Simulation summary

We ran PBE0 on h-ScN (P63/mmc) and found that its theoretical smallest valence-to-conduction band gap at the same k-point is 2.987 eV. When ScN (rock-salt, Fm-3m) is measured, the smallest direct gap is 2.1 eV. We ran GW (G0W0@PBEsol) on tetragonal Zr2N2O (I4/mmm) (at 3 gigapascals) and found that its theoretical smallest valence-to-conduction band gap at the same k-point is 3.013 eV. We ran HSEsol on a two-dimensional structure of Zr2S3Se and found that its theoretical smallest valence-to-conduction band gap at the same k-point is 1.486 eV. We ran HSE06@PBE on orthorhombic PAsO4 (Pnma) (ε_biax = -2.4% in the (001) plane) and found that its theoretical smallest valence-to-conduction band gap at the same k-point is 6.304 eV.